- unsupported (101) nanosheet comprising 8 cationic layers of orthorhombic Pca21-Hf0.5Zr0.5O2, polar axis c, Hf and Zr in alternate planes, with 1 HF taken up on each face per 37 Å² cell: r2SCAN+rVV10 (remark: not checked against measurements; it may have no barrier to the lower form; only metastable) avg. bond length (cation layer no. 7 from the +P surface) 2.112 Å, avg. bond length (cation layer no. 8 from the +P surface) 2.073 Å